DFT results

SevenNet-l3i5 (machine-learned potential) predicts that AlGa3O6 (Cm, monoclinic) (under biaxial strain of -1% in the (001) plane) has an energy relative to the unstrained cell of 2.141 meV/atom and a mean in-plane stress, positive in tension of -3.246 GPa.
LDA gives WMoO6 (Pmm2) (-3% biaxial strain in the (001) plane) an energy relative to the unstrained cell of 36.61 meV/atom and a mean in-plane stress, positive in tension of -13.71 GPa.
PET-OMat-S (machine-learned potential) predicts that AgCuNiSn (Pmm2, orthorhombic) (uniaxially strained by -3% along [001]) has an energy relative to the unstrained cell of 3.567 meV/atom and a uniaxial stress, positive in tension of -2.522 GPa.
GFN1-xTB (tight binding) gives fluorite-type CoSi2 (Fm-3m) (-2.25% biaxial strain in the (111) plane) an energy relative to the unstrained cell of 9.696 meV/atom and a mean in-plane stress, positive in tension of -5.120 GPa.
GFN1-xTB (tight binding) gives GeSi2 (Cm, monoclinic) (uniaxially strained by +0.8% along [010]) an energy relative to the unstrained cell of 0.472 meV/atom and a uniaxial stress, positive in tension of 0.784 GPa.
PBE+D3(BJ) predicts that WMoS2Se2 (P3m1) (+2% biaxial strain in the (0001) plane) has an energy relative to the unstrained cell of 11.23 meV/atom and a mean in-plane stress, positive in tension of 4.809 GPa.
PBE gives SSe2Te2Zn5 (R3m, rhombohedral) (uniaxially strained by +2.4% along [11-20]) an energy relative to the unstrained cell of 2.767 meV/atom and a uniaxial stress, positive in tension of 1.526 GPa.
PBEsol predicts that Ba2SrZr2SnO9 (P3m1) (+2% biaxial strain in the (0001) plane) (remark: doubtful: it includes the strain energy of another functional's geometry) has an energy relative to the unstrained cell of 24.11 meV/atom.
PBE predicts that AgCl2Cu (P3m1, trigonal) (under biaxial strain of +2.4% in the (0001) plane) has an energy relative to the unstrained cell of 2.766 meV/atom and a mean in-plane stress, positive in tension of 0.880 GPa.
PBE+D3(BJ) predicts that wurtzite InN (P63mc, hexagonal) (+0.75% shear deformation between [11-20] and [0001]) has an energy relative to the unstrained cell of 0.113 meV/atom and a shear stress of 0.307 GPa.
GFN1-xTB (tight binding) gives Pb5SnSe6 (P2/m) (+1.6% biaxial strain in the (010) plane) an energy relative to the unstrained cell of 7.010 meV/atom and a mean in-plane stress, positive in tension of 2.709 GPa.
PBEsol gives Ag3Cu3Sn2 (Amm2, orthorhombic) (under biaxial strain of +0.8% in the (001) plane) (remark: doubtful) an energy relative to the unstrained cell of 0.835 meV/atom.
PET-OMAD-S (machine-learned potential) gives Mo3P (I-42m, tetragonal) (under biaxial strain of -0.5% in the (001) plane) an energy relative to the unstrained cell of 0.865 meV/atom and a mean in-plane stress, positive in tension of -1.960 GPa.
PBE predicts that Al3Fe2Ga3 (P2/m, monoclinic) (under biaxial strain of +1.5% in the (001) plane) has an energy relative to the unstrained cell of 4.242 meV/atom and a mean in-plane stress, positive in tension of 2.811 GPa.
PBEsol predicts that SeSn3Te2 (P-3m1, trigonal) (under biaxial strain of -2.25% in the (0001) plane) has an energy relative to the unstrained cell of 7.046 meV/atom and a mean in-plane stress, positive in tension of -1.472 GPa.
PBEsol gives CdMgTe2 (P3m1, trigonal) (under biaxial strain of +1.6% in the (0001) plane) an energy relative to the unstrained cell of 3.337 meV/atom and a mean in-plane stress, positive in tension of 1.028 GPa.